When monoclinic InCrTe₄ in C2/m is calculated with r2SCAN+rVV10, the worst-axis ρ_0λ is 32.0 ×10⁻¹⁶ Ω m².
When tetragonal Sr₂Rh₄InSb₃ in P4̄m2 is calculated with r2SCAN meta-GGA, the net magnetization is 0.06 μB per atom.
We ran r2SCAN meta-GGA on trigonal Mg₃AgAu₂ in P3̄m1 and found that its mean Bader basin volume V_Bader of Mg is 5.8 Å³, its mean Bader basin volume V_Bader of Ag is 25.5 Å³ and its mean Bader basin volume V_Bader of Au is 31.4 Å³.
When Na3Ce3TiS8 in R-3m is calculated with r2SCAN meta-GGA, the nearest-neighbour Ti–S distance is 2.51 Å, the nearest-neighbour Ce–S distance is 2.82 Å and the nearest-neighbour Na–S distance is 2.90 Å.